{"compound": "amorphous HfO₂ surface with an OH density of 6.7 nm⁻²", "system": "reaction O-H* + AsH3 → O-AsH2* + H2, lateral cell area: 1.19 nm²", "method": "HSE06-D3(BJ)//r2SCAN+rVV10", "remark": "not checked against measurements; one patch of a glass that a learned potential made", "adsorbed-product state energy with respect to the isolated reactants [eV]": 0.26, "overall energy change of reaction from isolated reactants to isolated products [eV]": 0.39, "product desorption energy [eV]": 0.13}
{"compound": "low-density amorphous InGaZnO₄ (5.24 g/cm³)", "system": "O atom (bonded to 1 In, 1 Ga and 1 Zn; 2.98 Å from the defect) at interstitial H (charge +1; as a hydroxyl; nearest metals Ga at 2.4 Å, In at 2.6 Å, Zn at 3.2 Å, Zn at 3.4 Å and Ga at 3.8 Å)", "method": "HSE06 on r2SCAN geometries", "remark": "such values missed their lab check; a learned potential made the glass; the structure isn't a minimum in HSE06", "C_Q(¹⁷O) [MHz]": 6.24}
{"compound": "4H-SiC", "space_group": "P63mc", "system": "P on Si's site next to interstitial O, 4H polytype, charge 0, spin 1/2, on the hexagonal site of Si, about Cs symmetry, nucleus: C with 1 P at 1.83 Å and 3 Si at 1.84 to 1.90 Å, 1.83 Å from the atom with the most spin", "method": "r2SCAN on HSE06 geometries", "remark": "this charge is never the stable one", "atomic spin population (Voronoi partitioning) [electrons]": 0.071}
{"compound": "amorphous In₂O₃ (a-In₂O₃)", "system": "In atom (bonded to 6 O; 3.83 Å from the defect) at an O vacancy (charge +2; the missing O was bonded to 3 In; nearest metals In at 2.5 Å, In at 2.9 Å, In at 3.2 Å, In at 3.6 Å and In at 3.8 Å)", "method": "LAK on r2SCAN geometries", "remark": "such values missed their lab check, which had only other elements; a learned potential made the glass; includes a lasting rearrangement of the glass", "indium-115 quadrupolar coupling C_Q [MHz]": -52}
{"compound": "bare W(110)", "system": "HfCl4 adsorbed on a full inhibitor layer of trimethylamine (bound by NMe3 → C3H8N* + ½ H2; 3.4 per nm²), 1.48 nm² cell, gas at 10 Pa", "method": "transition-state theory on rev-vdW-DF2//r2SCAN+rVV10", "remark": "not checked against measurements; it binds more strongly between the inhibitors; rates may be too high at low temperature; with estimated vibrations", "log10 θ_mol,eq (fractional, non-reactive) at 250 °C": -9.5}
{"compound": "acid hydrolysis of the Si–C bond in the low-k organosilicate cluster model Si(OH)₂F-CH₃ by aqueous H₃O⁺", "system": "with 3 extra explicit water molecules and 1 M etchant, via a direct route with no adduct, other than the lowest route identified", "method": "ωB97M-V/C-PCM//B3LYP-D4", "remark": "this method missed its lab check; probably too high, as the hydronium must stay beside the bond", "free energy of activation ΔG_act (25 °C, max. rise from reactants or any prior minimum) [kJ/mol]": 198.4}
{"compound": "clean (110) surface of molybdenum", "system": "reaction [C4H7O]* + Mo(cht)(CO)3 → [C4H7O]Mo(cht)(CO)2* + CO (Mo(cht)(CO)3 = tricarbonyl(cycloheptatriene)molybdenum) at a full inhibitor layer of butanal (bound by butanal → C4H7O* + ½ H2; 5.9 per nm²), less one molecule per cell,, surface cell area 1.54 nm², p = 10 Pa", "method": "transition-state theory on rev-vdW-DF2//r2SCAN+rVV10", "remark": "not checked against measurements; a spectator ligand has slipped on or left its metal; an unconfirmed saddle; with estimated vibrations", "Arrhenius activation energy for reaction from the adsorbed state (250 °C) [eV]": 2.85, "log10 of the surface reaction rate constant relative to the adsorbed state, k in s⁻¹, T = 250 °C": -17.8, "log10 of the reverse rate constant in s⁻¹ at 250 °C": -0.1, "log10 of the fraction of impinging molecules that react at 250 °C": -31.6}
{"compound": "the reaction TiCl4* + AlI2* → AlClI2* + TiCl3* on Al-terminated Al3Ti(110)", "method": "harmonic transition-state theory on r2SCAN+rVV10//rev-vdW-DF2", "remark": "the same calculation in rev-vdW-DF2 missed its lab check on barriers; may include the slab's own magnetism; the saddle has no imaginary mode on a rigid slab; the program warned about an electronic state", "log10 of the reverse reaction rate per site in s⁻¹ at unit coverages and 300 °C": 10.5}
{"compound": "splitting of Ni(PF₃)₂* into Ni(PF₃)* and PF₃* on the NiSi₂(111) surface with silicon as the outermost layer", "method": "r2SCAN+rVV10//rev-vdW-DF2", "remark": "this method puts whole depositions too far uphill", "ΔEr (each adsorbed species calculated separately) [eV]": 0.11}
{"compound": "single Ir adatom at a B-type step on Ir(111) with Ag in every other edge site", "method": "transition-state theory on r2SCAN+rVV10", "remark": "this method missed its lab check on barriers; the adatom is metastable, as it's lower once it enters or rearranges the surface; the added element's arrangement is assumed", "Γ_edge per path for hops along the step foot at 25 °C [s⁻¹]": 11, "Γ_edge per path for hops along the step foot at 100 °C [s⁻¹]": 2000, "Γ_edge per path for hops along the step foot at 250 °C [s⁻¹]": 730000, "Γ_edge per path for hops along the step foot at 400 °C [s⁻¹]": 2e+07}
{"compound": "cubic AsB", "space_group": "F4̄3m, No. 216", "system": "Y_B, neutral, Y relaxed off-center, resembling a vacancy-interstitial pair", "method": "r2SCAN meta-GGA", "on-site spring constant k_min of yttrium in the most compliant direction [eV/Å²]": 7.3, "Y self-force constant in the principal direction of intermediate stiffness [eV/Å²]": 23.8, "on-site IFC of Y (stiffest axis) [eV/Å²]": 23.8}
{"compound": "alpha-quartz O₂Si", "space_group": "P3₂21, No. 154", "system": "Al_Si–As_Si pair, charge state 0", "method": "r2SCAN meta-GGA", "remark": "such values missed their lab check", "initial-state O 1s core-level binding energy shift relative to the pristine crystal for an atom 2.9 Å from the defect center [eV]": 1.50, "initial-state O 1s core-level binding energy shift relative to the pristine crystal for an atom 3.2 Å from the defect center [eV]": 0.28, "initial-state Si 2p core-level binding energy shift relative to the pristine crystal for an atom 3.4 Å from the defect center [eV]": -0.58, "initial-state Si 2p core-level binding energy shift relative to the pristine crystal for an atom 3.5 Å from the defect center [eV]": 0.52, "initial-state Si 2p core-level binding energy shift relative to the pristine crystal for an atom 3.8 Å from the defect center [eV]": -0.62, "initial-state Si 2p core-level binding energy shift relative to the pristine crystal for an atom 3.9 Å from the defect center [eV]": 0.55}
{"compound": "CH₃NC(ads) on Rh(111)", "method": "rev-vdW-DF2", "net Bader charge of the adsorbate [e]": -0.21, "adsorption-induced work function shift Δφ for a surface area of 1.01 nm² per adsorbate [eV]": -0.52, "highest harmonic vibrational frequency of the adsorbate [cm⁻¹]": 3017}
{"compound": "cubic lutetium boride (LuB₁₂)", "space_group": "Fm3̄m, No. 225", "system": "r2SCAN lattice parameters and atomic positions", "method": "PBEsol + Boltzmann transport with a constant mean free path", "remark": "not checked against measurements", "orbital MR (B ⊥ I, Bλ = 100 T nm, three-axis average) [%]": 0.33, "orbital MR (B ⊥ I, Bλ = 1000 T nm, three-axis average) [%]": 14, "orbital magnetoresistance with field parallel to current (average of three axes, B times mean free path = 100 T nm) [%]": 0.15, "orbital magnetoresistance with field parallel to current (average of three axes, B times mean free path = 1000 T nm) [%]": 5.2}
{"compound": "the gas-phase dissociation RhF(CO)3⁺ → Rh(CO)3 + F⁺", "method": "ωB97M-V//ωB97X-D3(BJ)", "remark": "not checked against measurements", "ΔE of dissociation at 0 K [eV]": 12.84}
{"compound": "amorphous SiCN:H with a hydrogen content of 39 at.% (simulation cell Si₃₆N₂₂C₂₈H₅₄)", "system": "reaction Si-N + HCl → Si-Cl + H-N of one molecule with one Si-N bond, at one 1.77 Å bond picked as typical, with the attacked Si bonded to 3 N and 1 C, and the leaving N to 3 Si at angles of 118° and 122° to the bond, with the molecule beside it, before it reacts", "method": "r2SCAN+rVV10", "remark": "the glass is a bond-switching model; the molecule is no longer intact at the start", "r(Si_attacked–N_leaving) [Å]": 1.93, "Si(attacked)–Cl(molecule) distance [Å]": 3.71, "r(Cl_mol···H_transferred) [Å]": 2.16, "internuclear distance r from the migrating H to the leaving-group N [Å]": 1.06}